Calculated properties

Formula & Symmetry & System & Theory & Remark & Result \\
\hline
In2Al4N5As & P3m1, No. 156 & neutral Vac_{In} (site 1 of 2), 48-atom cell & DFT-r2SCAN & - & average nearest-neighbor outward relaxation at the defect site 0.032 angstrom; maximum host-atom displacement 0.181 angstrom \\
Hf3Zr3CN3 & P1, No. 1 & Ti_{Zr} (next to 2 C and 4 N), 1 in 9 & DFT-HSE06 & - & electronic density of states near the Fermi level (within about 0.4 eV) 0.412 states/eV per atom \\
CuAgIrBr6 & R3, No. 146 & - & rVV10 & - & electronic density of states near the Fermi level (within about 0.4 eV) 0.770 states/eV per atom; spin polarization near E_F -20.13 %; maximum local spin moment 0.299 μB; Ag2IrBr6–Cu2IrBr6 mixing energy (R-3 endmembers as reference) 3.552 meV atom⁻¹ \\
Cu2InAlTe4 & I-4 & Hg substituting for In, 1 in 5 & DFT (LDA) & doubtful: it includes the strain energy of another functional's geometry & ΔE_sub 0.49 eV \\